Computed values

compound; space group; case; functional; mean O 1s core-level binding energy from core-hole calculations [eV]; span of 1s XPS binding energies over all oxygen sites [eV]
Y2O2(O2); C2/m; element: O; r2SCAN, with a core hole; 529.13; 2.40
GdTi4C2O4; P2/m; element: O; r2SCAN, with a core hole; 530.63; 0.55